Computed values

Formula  Space group  System  Method  Result
Fe$_3$Ir$_3$Co$_8$  #65  -  DFT (r2SCAN)  density of states within about 0.4 eV of the Fermi level 0.733 states/eV per atom; spin polarisation near the Fermi level -47.04 %; largest spin moment on one atom 3.124 μB
PbFBr  -  free-standing 2D crystal, keeping the PbFI lattice  DFT-LDA  hole mass (harmonic mean over directions) 0.893 m_e
MoAgCl6  R-3  +2% uniaxial strain along [1-100]  hybrid DFT (HSE06)  largest spin moment on one atom 0.783 μB
CdHgZn$_2$S$_4$  #121  uniaxial strain ε = +1% along [001]  Stillinger-Weber (force field)  energy relative to the unstrained cell 0.438 meV/atom; uniaxial stress, positive in tension 0.637 GPa